We ran PBEsol on monoclinic InN6Sc4Y (space group No. 8) (under +3.6% shear between [010] and [001]) (remark: doubtful) and found that its εs is 58.4.